## Er₄Rh₇In₆ [Im-3m]
GGA-PBE results
heat of formation: -0.57 eV atom⁻¹

## PO2 [Pmn21]
r²SCAN+rVV10 results
heat of formation: -1.92 eV atom⁻¹

## RbNaCrO4 [I-4]
r²SCAN results
atomic volume: 18.5 A^3/atom

## zinc-blende copper(I) hydride, non-spin-polarized
r²SCAN+rVV10 results
B0: 124 GPa
measured: CuH (P63mc): bulk modulus 72.5 GPa (298 K, DAC XRD compression)